First-principles data

## Ru2Al3 (space group I4/mmm), Ta on Al's site, the lowest of the inequivalent sites, rich limits set by the pure elements or spontaneous vacancies, ignoring other compounds
PBEsol on r²SCAN geometries results
remark: not checked against measurements
solution energy of Ta under Ru-rich conditions, relative to bulk Ta: -1.29 eV
solution energy of Ta under Al-rich conditions, relative to bulk Ta: -0.17 eV

## Al2MgO4 spinel, niobium on the magnesium site
r²SCAN with HSE06 band edges results
remark: less sure for a partly filled d or f shell; an unsure finite-size correction; the host's gap may be too narrow
(+3/+2) CTL above the VBM: 3.10 eV
(+3/+2) CTL below the CBM: 4.08 eV

## ordinary Si–O bond in the vicinity of the interface of amorphous Al2O3 on amorphous SiO2, 0.4 Å into the amorphous Al2O3 from interface 1, total charge 0, reaction: Si-O + H2O → Si-OH + H-O
r²SCAN+rVV10 + transition-state theory with a kT/h prefactor results
remark: one path at one site in one model; not checked against measurements
log10 k_f (k_f in s⁻¹, ZPE-corrected) at 125 °C: -20.2
log10 k_f (k_f in s⁻¹, ZPE-corrected) at 400 °C: -6.5
log10 of the ZPE-corrected reverse rate constant in s⁻¹ at 125 °C: -10.4
log10 of the ZPE-corrected reverse rate constant in s⁻¹ at 400 °C: -0.6

## the reaction Ni(CH3CH(CH2)NCHCHNCH(CH3)CH3)(iPr-dad)* → Ni(iPr-dad)* + CH3CH(CH2)NCHCHNCH(CH3)CH3* on Al-terminated NiAl(100), iPr-dad: 1,4-diisopropyl-1,4-diazabutadiene
r²SCAN+rVV10//rev-vdW-DF2 results
remark: this method puts whole depositions too far uphill
reaction energy E_rxn, non-interacting separate adsorbates: -1.10 eV

## AlSb (space group F-43m), substitutional Sb on the Al site at the Sb-core 30° Shockley partial, Burgers vector 1/6⟨112⟩, line along ⟨110⟩, glide plane (111), core structure: glide set, with its core atoms paired along the line, one defect per 17.5 Å of line
r2SCAN results
distance between Sb and its closest neighboring atom at the core, charge -2: 2.85 Å
Löwdin atomic charge of Sb at the dislocation core (defect charge state -2): 0.23 e
separation between the most favourable binding site and the centre of the dislocation core in charge state -2: 2.2 Å
ΔV/V (Voronoi) of its most favorable site in the clean core (q = -2): 6.5 %

## OH-terminated α-cristobalite SiO2(101) bearing 4.9 single Si–OH groups per square nanometer, C atom (bonded to 2 H, O and C; one of 4 alike) of intact adsorbed Ti(OEt)4, adsorbate coverage of 0.61 per nm²
PBEsol ΔSCF on r²SCAN+rVV10 geometries results
remark: not checked against measurements
core-level C 1s binding-energy shift (relative to C bonded to 2 H, O and C in gaseous Ti(OEt)4): -0.42 eV

## alpha-Al2O3, aluminum self-interstitial, charge +3, S6 symmetry, atom: the defect's Al, with 6 O and 2 Al as neighbours
PBEsol at r²SCAN's lattice results
highest local vibrational mode (LVM) frequency with only this atom allowed to move: 639 cm⁻¹

## Si–Ge bond cleavage in SiH2(OH)-GeH3 (SiGe cluster model) by OH⁻ and N(CH3)4⁺ in aqueous solution, 3 additional explicit water molecules, 1 M preassociated etchant, associative pathway
ωB97M-V/SMD//B3LYP-D4 results
remark: this method missed its lab check; the change with temperature is unreliable; ωB97M-V's barriers for Ge and SiGe are far above those from measured etch rates
Gibbs free energy barrier at 80 °C (largest rise from the reactants or any preceding minimum): 51.5 kJ mol⁻¹
log₁₀(k_TST/s⁻¹) per bond (80 °C, [preassociated etchant] = 1 M): 5.3